compound, case, theory, remark, log10 of the frequency factor for reaction of the adsorbed molecule in s⁻¹ at 250 °C, "lg(k/s⁻¹) for the reaction starting from the adsorbed state, 250 °C"
pristine TiN(100), "reaction HfCp(OMe)3 → C8H13HfO3* + H* (by C-H scission, with the H going to the surface's N; HfCp(OMe)3 = (cyclopentadienyl)trimethoxohafnium), 1.16 nm² supercell, gas pressure 10 Pa", transition-state theory on r2SCAN+rVV10, this method missed its lab check on sticking probabilities; crowded by its periodic images, 12.1, 2.1